formula & system & theory & shortest adsorbate-to-substrate Br–Mo bond distance [angstrom] \\
\hline
Br* on Mo(321) with 7.2 pre-adsorbed Br* per nm² & 1.11 nm² cell & rev-vdW-DF2 & 2.58 \\